Calculated properties

| Formula | Space group | Case | Theory | Remark | Ionization potential [eV] |
|---|---|---|---|---|---|
| Ag2S3 | Fdd2 | (100) surface, 12.0 Å film | LDA | - | 5.64 |
| PbMn2I6 | C2/m | sheet, 2-layer stack | HSE06+D3 | - | 6.61 |
| SrNiF4 | Cmc21 | (010) surface, 14.3 Å film | HSE06 | not the ground state | 7.77 |
| CaTl2Br4 | C2/m | (1 0 0) slab, 12.2 Å thick film | HSE06 | - | 6.82 |
| ordered AlP0.6As0.2Sb0.2 | R3m | (11-20) slab, 6.0 Å thick film | mTASK | - | 5.27 |
| CsAuS | Cmcm | (0 1 0) slab, 8.4 Å thick film | r2SCAN | - | 3.95 |
| CaI2 | R-3m | sheet, 1L | PBEsol | - | 6.75 |
| Hg2SeTe | I-42d | (110) surface, 9.0 Å film | PBEsol | - | 5.11 |